Simulation summary

When the (F_C + Si_C) complex in 4H-SiC (space group P63mc, hexagonal) (polytype 4H, defect charge -1, C position with 4-fold Si coordination at 1.89 Å) is calculated with DFT-r2SCAN (remark: such values missed their lab check; the frozen core may make Si's shifts 10 to 20% too large), the initial-state Si 2p core-level binding energy shift relative to the pristine crystal for an atom 3.1 Å from the defect center is -0.47 eV and the initial-state Si 2p core-level binding energy shift relative to the pristine crystal for an atom 3.6 Å from the defect center is -0.77 eV.
When the (N_O + Si_Hf) complex in HfSiO4 (space group I41/amd, tetragonal) (in the q = +1 charge state) is calculated with DFT-r2SCAN (remark: such values missed their lab check; the frozen core may make Si's shifts 10 to 20% too large), the initial-state Si 2p core-level binding energy shift relative to the pristine crystal for an atom 1.4 Å from the defect center is 2.44 eV, the initial-state Si 2p core-level binding energy shift relative to the pristine crystal for an atom 2.2 Å from the defect center is 0.40 eV, the initial-state Si 2p core-level binding energy shift relative to the pristine crystal for an atom 3.0 Å from the defect center is 0.20 eV and the initial-state Si 2p core-level binding energy shift relative to the pristine crystal for an atom 3.5 Å from the defect center is 0.75 eV.